Computed values

Zn2CoO4 (No. 91) was studied in r²SCAN+U, where its single-axis rms displacement u_rms (Zn, 298 K) equals 0.075 angstrom, its single-axis rms displacement u_rms (Co, 298 K) equals 0.055 angstrom and its single-axis rms displacement u_rms (O, 298 K) equals 0.072 angstrom.